Simulation summary

Crystal  Space group  System  Theory  Remark  Result
4H-SiC  P63mc  Pt-on-Si substitution, 4H polytype, charge 0, spin 1, on the hexagonal site of Si, about Cs symmetry, nucleus: C with 4 Si at 1.88 to 1.89 Å, 4.75 Å from the atom with the most spin, mean of 2 alike  r²SCAN on HSE06 geometries  the ground state is unsure; in a test radical the isotropic part was over 25% off the all-electron value  isotropic ¹³C hyperfine coupling a 7.40 MHz; axial ¹³C hyperfine coupling b (A∥ = a + 2b) 1.13 MHz
β-Si3N4  P63/m  Hf–O defect pair (Hf_Si–O_i), charge -1, spin 1/2, about C1 symmetry, nucleus: Si with 4 N at 1.70 to 1.74 Å, 2.98 Å from the atom with the most spin  PBEsol on HSE06 geometries  this charge is never the stable one; the isotropic part lacks core polarization  isotropic ²⁹Si hyperfine coupling a 12.9 MHz; axial ²⁹Si hyperfine coupling b (A∥ = a + 2b) -1.01 MHz
COOH adsorbed on Mo(321) precovered with 3.0 (CH3)3CN per nm²  -  1.67 nm² cell  rev-vdW-DF2  the layer rearranges into a lower form than its reference; the search may have missed a lower arrangement of the layer  shortest bond from adsorbate O to surface Mo 2.18 Å; shortest bond from adsorbate C to surface Mo 2.11 Å; longest O-C bond length within the adsorbate 1.46 Å; O-H bond length within the adsorbate 0.98 Å
Ge(111) with every atop Ge site capped by one H atom  -  ordered monolayer of the alkyne C6H10 (Ge-H* + R-C≡CH → Ge-CH=CHR*, R = butyl), 3.61 molecules per nm², 1 per cell  optB88-vdW on rev-vdW-DF2 geometries  this kind of calculation missed its lab check; such changes were mostly too negative  change in work function on coating (the step in the vacuum level, with no band bending) -0.85 eV
ZnO  -  Mo-on-Zn substitution, net spin 0 μB at charge +4 and 1 μB at charge +3  HSE06 + one-dimensional multiphonon theory  an unsure charge correction; from an extrapolated curve; other routes probably dominate; such values missed their lab check badly, and real capture can be far faster  direct multiphonon capture cross-section at 300 K (electron capture at charge +4) 5e-19 cm²; direct multiphonon capture cross-section at 150 K (electron capture at charge +4) 1.3e-19 cm²; direct multiphonon capture cross-section at 450 K (electron capture at charge +4) 1.3e-18 cm²; direct multiphonon capture coefficient at 300 K (electron capture at charge +4) 1.2e-11 cm³/s; activation energy of the capture cross-section near 300 K (electron capture at charge +4) 0.06 eV
non-crystalline In–Ga–Zn oxide with [In]:[Ga]:[Zn] = 2:3:1  -  In atom (bonded to 5 O; to 4 O without the defect; 2.58 Å from the defect) at an O vacancy holding two H (charge +2; as one H on metal and a hydroxyl; the missing O was bonded to 1 In and 2 Ga; nearest metals Ga at 1.9 Å, In at 1.9 Å, Ga at 3.1 Å, Ga at 3.2 Å and Ga at 3.6 Å)  LAK on r²SCAN geometries  such values missed their lab check, which had only other elements; a learned potential made the glass; includes a lasting rearrangement of the glass  quadrupole coupling C_Q of ¹¹⁵In -222 MHz
the reaction RhH(CO)4* → Rh(CO)4* + H* on Rh(111) precovered with 7.9 CO per nm²  -  1.01 nm² cell  harmonic transition-state theory on optB88-vdW//rev-vdW-DF2  the same calculation in rev-vdW-DF2 missed its lab check on clean surfaces' barriers; only an estimate, as no saddle converged; may be too fast, as any rise to the separated fragments isn't counted  log10 of the reaction probability per collision from the gas (300 °C, if the layer doesn't block it) 0.0
single Al adatom on the Zr(0001) surface  -  -  r²SCAN+rVV10  this method missed its lab check on metal adatoms; the slab's magnetism may be an artefact  adsorption energy from the free atom (negative if bound) -3.715 eV
(010)-oriented monoclinic ZrO2 between two (001)-oriented TiN electrodes  -  O atom (bonded to 3 Zr at 2.08 to 2.22 Å; 2.7 Å from the defect's centre; 4.3 Å into the monoclinic ZrO2(010) from the electrode's outer plane) at an O vacancy (2.0 Å into the monoclinic ZrO2(010) from the electrode's outer plane) in a stack  r2SCAN  one small model of the interface; the stack has a lower, rebuilt form; the stack's own moments are left out  Bader charge of O (ground state) -1.37 e
non-crystalline Ga-Zn oxide of metal composition Ga:Zn = 1:2  -  O atom (bonded to 4 Zn at 1.94 to 2.03 Å), defect-free, quenched sample 5  r²SCAN with semicore states  such values missed their lab check; a learned potential made the glass  quadrupole coupling C_Q of ¹⁷O 1.32 MHz
a-BN with sp² hybridization  -  reaction B-N + HCl → B-Cl + H-N of one molecule with one B-N bond, at one 1.46 Å bond picked as typical, with the attacked B bonded to 3 N, and the leaving N to 3 B at angles of 121° and 129° to the bond  PBE0-D3(BJ) on r²SCAN+rVV10 geometries  the same calculation in r2SCAN+rVV10 missed its lab check on reaction energies; the glass is a bond-switching model; the molecule splits at another bond first  reaction energy (from the free gas and the empty glass, negative if favourable) 0.07 eV
cleavage of the Ge–O bond by H2O2 (O–O bond retained) in water for the Ge(OH)-OGeOH cluster model of GeO  -  3 further explicit waters, etchant at 1 mol/L, associative path  r²SCAN-D4/SMD//B3LYP-D4  this method missed its lab check; no saddle was found, so a constrained structure stands in for it  Gibbs energy of the first transition state relative to the separated reactants (Ge-O forms, 25 °C) 26.9 kJ/mol; Gibbs energy of the third transition state relative to the separated reactants (Ge-O forms and Ge-O breaks, 25 °C) 19.7 kJ/mol
otherwise H-covered Si(110)  -  band of the Si-H stretch of SiH bonded to Ge and two Si (one mode per cell) beside the reacting site before the step PH3(g) → PH2* + H* (at two bonded surface atoms (bare Ge and bare Ge)), 1.3 nm² cell  rev-vdW-DF2  -  mean length of the stretching bonds 1.511 Å
ordered Hf0.5Zr0.5O2  Pc  Mg–Ta defect pair (Mg_Hf–Ta_Hf), polar orthorhombic phase, Hf and Zr in alternate (001) planes, charge 0, spin 1/2, about C1 symmetry, nucleus: Hf with 7 O at 2.02 to 2.27 Å, 2.27 Å from the atom with the most spin  DD-PBE0 on HSE06 geometries  -  net spin on the atom (in its Voronoi cell) -0.011 electrons
the reaction AlH3(N(CH3)3)* → AlH2(N(CH3)3)* + H* on Al/Ir-terminated IrAl(110) precovered with 3.9 Al per nm²  -  1.02 nm² cell  r²SCAN+rVV10//rev-vdW-DF2  the same calculation in rev-vdW-DF2 missed its lab check on clean surfaces' barriers; the surface itself rearranges; the barrier may be far too high, as the path may not begin at the reactant's lowest pose; the saddle has no imaginary mode on a rigid slab; an earlier saddle may be higher  activation barrier from the adsorbed reactant 0.30 eV
Ru  P63/mmc  ordered Ni-for-Ru substitution (1 per 16 Ru sites), neutral Ru15Ni cell of symmetry P-6m2, in tension along [0001], other stresses relaxed  r2SCAN  run without spin, though a magnetic state lies lower at the highest stress  true tensile stress (at 1% tensile strain) 5.43 GPa; true tensile stress (at 2.5% tensile strain) 13.0 GPa; true tensile stress (at 5% tensile strain) 24.3 GPa; true tensile stress (at 7.5% tensile strain) 33.4 GPa; true tensile stress (at 8.8% tensile strain) 36.3 GPa; true tensile stress (at 10% tensile strain) 37.3 GPa
Ni2Si  Pnma  Zn migration by the interstitial mechanism, axes b < a < c  r2SCAN  not checked against measurements  migration barrier (along [010]) 0.84 eV; migration barrier (in all three dimensions) 1.15 eV; solution energy at the highest saddle (against bulk Zn) 4.65 eV; energy of the true interstitial above the lowest form, where it takes a host atom's site 0.62 eV; migration barrier as a true interstitial, never resting on a host atom's site 0.55 eV
clean amorphous Al2O3  -  surface Al atom (bonded to 4 O, and to Cl of the adsorbate; 1.0 Å below the adsorbate-free surface's top heavy atom) beside intact adsorbed ZrCl4, coverage 0.90 per nm²  HSE06 ΔSCF on r²SCAN+rVV10 geometries  its lab check passed, but had no case like this; one small patch, and a learned potential made the glass; at best metastable, as a reacted form is lower  core-level Al 2p3/2 binding-energy shift (relative to the substrate's own line) 0.56 eV
an extra Ni atom in amorphous Ta3N5  -  charge 0, mean over cells' lowest sites  r2SCAN  this method missed its lab check; a learned potential made the glass; charge or spin leaves the guest in some cells; an electronic state is unsure  distance from Ni to its nearest atom 1.94 Å
hydroxylated monoclinic HfO2(-111) surface with terminal and bridging OH densities of 2.3 and 2.3 nm⁻², respectively  -  reaction O-H* + Ga(NMe2)3 → O-Ga(NMe2)2* + HNMe2 (first ligand exchange), 1.31 nm² cell  RPBE//r²SCAN+rVV10  not checked against measurements; the reference surface relaxed to a lower form; the surface rearranged as it relaxed  adsorption energy before reaction (negative if bound) -0.42 eV; reaction energy (from the separated reactants to the separated products) -0.90 eV; reaction energy (from the separated reactants to the adsorbed products, before desorption) -0.88 eV; desorption energy of the gaseous product -0.03 eV
non-crystalline In-Ga oxide of metal composition In:Ga = 1:1  -  O atom (bonded to 2 In and 1 Ga; 2.83 Å from the defect) at an O vacancy with one H 4.3 Å away (charge -1; as H on metal; the missing O was bonded to 1 In and 2 Ga; the metals nearest to the vacant site are Ga at 1.6 Å, Ga at 1.7 Å, In at 1.8 Å, Ga at 2.7 Å and Ga at 4.2 Å)  LAK on r²SCAN geometries  such values missed their lab check; a learned potential made the glass; metals trap two of the electrons, and in HSE06 such forms are almost never as stable as charge +1  quadrupole coupling C_Q of ¹⁷O 4.18 MHz
2H-MoTe2 (space group P63/mmc) with As replacing 1% of the Te atoms (2.6×10²⁰ cm⁻³)  -  bulk layered crystal, periodic array of neutral dopants, at the undoped r2SCAN+rVV10 lattice, site symmetry 3m  r²SCAN+rVV10  not checked against measurements  mean nearest-neighbor distance of As 2.537 Å; displacement of As from the lattice site 0.22 Å; mean nearest-neighbor distance of the replaced atom in the undoped host 2.722 Å
non-crystalline In-Ga oxide of metal composition In:Ga = 1:2  -  In atom (bonded to 5 O; 3.51 Å from the defect) at an O vacancy holding one H (charge -1; as H on metal; the missing O was bonded to 2 In and 1 Ga; nearest metals In at 1.9 Å, In at 1.9 Å, Ga at 1.9 Å, In at 3.3 Å and Ga at 3.5 Å)  r2SCAN  not checked against measurements; a learned potential made the glass; metals trap two of the electrons, and in HSE06 such forms are almost never as stable as charge +1; without the cell's charged background, about 0.2 eV higher per unit of positive charge; with the core hole its sign may differ  initial-state In 1s binding-energy shift (relative to its element's mean in the defect-free film) 0.20 eV; initial-state In 1s binding-energy shift (relative to the same atom without the defect) 0.07 eV
SiO2  P3121  (0001)-oriented surface, α-quartz structure, 16.2 Å slab, relaxed in the 1×1 cell, cut between atomic planes 0.54 Å apart, with O outermost on both sides, for the O atom 0.25 Å below the outermost atom  r2SCAN  the slab may have begun to change phase, so it may depend on the thickness; the clean faces are a reconstruction, which may need heat to form; may depend on the slab's thickness  outward displacement from the bulk site 0.03 Å; lateral displacement from the bulk site 1.21 Å; Bader charge -1.62 e; shortest O-Si distance 1.605 Å